Computed values

Within r2SCAN meta-GGA, a neutral astatine vacancy (V_At) (site 3 of 3) in Li3LaAt6 in C2, #5 (30-site supercell, all Δμ = 0 relative to the elemental phases) is found to have a formation energy of 3.51 eV.

Within HSE06+D3(BJ), a neutral sulfur vacancy (V_S) (site 2 of 4) in Hf3NbS8 in P-3m1, #164 (36-site supercell, all Δμ = 0 relative to the elemental phases) (remark: doubtful: it includes the strain energy of another functional's geometry) is found to have a formation energy of 1.94 eV.

Within DFT (PBEsol), a neutral P interstitial in GaAl2N2P in P3m1 (24-atom cell, from the pure elements) is found to have a formation energy of 3.09 eV.

A neutral nickel vacancy (V_Ni) in MoPtNi4 in F-43m, #216 (24-site supercell, all Δμ = 0 relative to the elemental phases) was studied in MS0 (remark: doubtful: it includes the strain energy of another functional's geometry), where its formation energy equals 0.85 eV.

Within DFT (PBEsol), a neutral Pd vacancy in Ba3Pd4Au4 in I-42m (33-atom cell, from the pure elements) is found to have a formation energy of 1.13 eV.

A neutral selenium vacancy (V_Se) (next to 4 Cd) in Cd7ZnS6Se2 in P3m1, #156 (48-site supercell, all Δμ = 0 relative to the elemental phases) was studied in PET-MAD-S 1.6 (machine-learned potential), where its formation energy equals 2.71 eV.

A neutral arsenic vacancy (V_As) (site 4 of 5) in In5GaNAs5 in P1, #1 (24-site supercell, all Δμ = 0 relative to the elemental phases) was studied in MACE-MPA-0+D3(BJ) (machine-learned potential), where its formation energy equals 1.75 eV.

Within DFT (PBEsol), a neutral aluminum vacancy (V_Al) (next to 6 Al, 3 Cu, 2 Ni and 3 Pt) in PtNiCuAl3 in P3m1, #156 (36-site supercell, all Δμ = 0 relative to the elemental phases) (remark: doubtful) is found to have a formation energy of 1.02 eV.

A neutral tellurium vacancy (V_Te) (next to 3 Cd and 1 Hg) in Cd3HgSe2Te2 in Pm, #6 (32-site supercell, all Δμ = 0 relative to the elemental phases) was studied in r2SCAN meta-GGA, where its formation energy equals 1.69 eV.

A neutral arsenic interstitial (As_i) in Sr2As in I4/mmm, #139 (30-atom supercell, As-rich conditions) was studied in DFT-LDA (remark: doubtful: it includes the strain energy of another functional's geometry), where its formation energy equals -1.19 eV.

Neutral oxygen at an interstitial site (O_i) in ZrTa3C4 in R-3m, #166 (32-site supercell, all Δμ = 0 relative to the elemental phases) was studied in mBEEF (remark: doubtful: it includes the strain energy of another functional's geometry), where its formation energy equals 1.24 eV.

Within DFT (PBEsol), a neutral titanium vacancy (V_Ti) (site 4 of 5) in Ti12NiAl3 in P4/mmm, #123 (32-site supercell, all Δμ = 0 relative to the elemental phases) is found to have a formation energy of 1.72 eV.

A neutral O vacancy (site 1 of 7) in K2Cu3Ge5O14 in P-1 (48-atom cell, from the pure elements) was studied in r2SCAN meta-GGA (remark: doubtful), where its formation energy equals 3.33 eV.

Within SevenNet-l3i5 (machine-learned potential), a neutral ruthenium interstitial (Ru_i) in CsRu2As2 in I4/mmm, #139 (25-site supercell, all Δμ = 0 relative to the elemental phases) is found to have a formation energy of 2.11 eV.

A neutral Ru vacancy in TiTaRuAl5 in P4/mmm (32-atom cell, from the pure elements) was studied in mBEEF (remark: doubtful: it includes the strain energy of another functional's geometry), where its formation energy equals 1.44 eV.

A neutral Sn-on-Ge antisite (site 1 of 5) in SnGe11 in P31m (36-atom cell, Ge-rich) was studied in MACE-MPA-0 (machine-learned potential), where its formation energy equals 0.05 eV.

Within DFT (PBEsol), a neutral In interstitial in InGa2B2As5 in Cm (30-atom cell, from the pure elements) is found to have a formation energy of 1.15 eV.

Within HSE06 hybrid DFT, a neutral Cd vacancy in CdSn2Te3 in I4/mmm (30-atom cell, from the pure elements) (remark: doubtful: it includes the strain energy of another functional's geometry) is found to have a formation energy of 0.73 eV.

A neutral platinum-on-arsenic antisite defect (Pt_As) (site 2 of 2) in CaPtAs in P-6m2, #187 (36-site supercell, all Δμ = 0 relative to the elemental phases) was studied in HSE06 hybrid DFT (remark: doubtful: it includes the strain energy of another functional's geometry), where its formation energy equals 1.80 eV.

A neutral nickel vacancy (V_Ni) in Y5Ni2Te in Fmmm, #69 (32-site supercell, all Δμ = 0 relative to the elemental phases) was studied in DFT (PBEsol) (remark: doubtful: it relaxed to a cell whose proportions differ from the given one's by over 8%), where its formation energy equals 1.64 eV.

A neutral Ca vacancy in Ca3Ru4Ga4 in I-43m (33-atom cell, from the pure elements) was studied in HSE06 hybrid DFT (remark: doubtful: it includes the strain energy of another functional's geometry), where its formation energy equals 3.32 eV.

Within r2SCAN meta-GGA, a neutral boron-on-rhodium antisite defect (B_Rh) (14-fold site) in Mg2Rh5CoB2 in P4/mbm, #127 (40-site supercell, all Δμ = 0 relative to the elemental phases) is found to have a formation energy of 2.54 eV.

A neutral germanium-on-copper antisite defect (Ge_Cu) in SrCuGe in P6_3/mmc, #194 (24-site supercell, all Δμ = 0 relative to the elemental phases) was studied in HSE06 hybrid DFT (remark: doubtful: it includes the strain energy of another functional's geometry), where its formation energy equals -1.13 eV.

A neutral Co-on-Ni antisite in Zr4CoNi in I422 (24-atom cell, from the pure elements) was studied in r2SCAN meta-GGA, where its formation energy equals 0.41 eV.